DFT results

We ran HSE06 on the neutral Ga_i defect in SrAg2GaSn (Imm2) (supercell of 25 atoms) and found that its D(E) averaged from about 0.4 eV below to about 0.4 eV above EF is 0.294 states/eV per atom.